{"compound": "a-InGaZnO4 model prepared by cooling at 3 K/ps", "system": "In atom (bonded to 5 O; 3.65 Å from the defect) at an O vacancy (charge 0; the missing O was bonded to 1 Ga and 2 Zn; nearest metals Zn at 1.5 Å, Ga at 1.7 Å, Zn at 1.9 Å, Zn at 3.2 Å and Zn at 3.5 Å)", "method": "LAK on r2SCAN geometries", "remark": "such values missed their lab check, which had only other elements; a learned potential made the glass", "quadrupole coupling C_Q of ¹¹⁵In [MHz]": 239}